{"formula": "cubic copper (Cu)", "sg": "Fm3̄m", "case": "cleavage along a (100) plane doped with Ag at Cu sites, 3.92 Ag per nm² or 1 per 4 primitive cells of the plane, neutral cell, cut between atomic planes 1.79 Å apart", "xc": "RPBE on rescaled r2SCAN geometries", "remark": "not checked against measurements", "change in unrelaxed cleavage energy per Ag atom with respect to the pristine crystal [eV]": -0.43, "σ_max of the rigid traction–separation curve (estimated at the r²SCAN peak position) [GPa]": 16.7, "relative shift of the maximum traction from the pure-crystal value, estimated at the opening of maximum traction in r2SCAN [%]": -8.7}